formula  case  functional  remark  result
amorphous InGaO_x (In/Ga = 1/5)  O atom (bonded to 1 In and 2 Ga; 3.89 Å from the defect) at interstitial H (charge -1; as a hydroxyl; nearest metals In at 2.5 Å, Ga at 2.6 Å, Ga at 2.6 Å, In at 3.0 Å and Ga at 3.2 Å)  r²SCAN  such values missed their lab check; a learned potential made the glass; metals trap two of the electrons, and in HSE06 such forms are almost never as stable as charge +1  C_Q(¹⁷O) 4.93 MHz; ηQ 0.54
bilayer of H-MoSeTe (Se-Mo-Te from the bottom) sliding from AbA BaB to AbA CbC stacking  sites lettered from the bottom, anions in capitals  optB86b-vdW  not checked against measurements  lattice constant (fixed at the monolayer value) 3.405 Å; change in the electrostatic potential offset (upper vacuum plateau minus lower) -53.0 mV; half the magnitude of the change in 2D out-of-plane polarization on switching 0.235 pC/m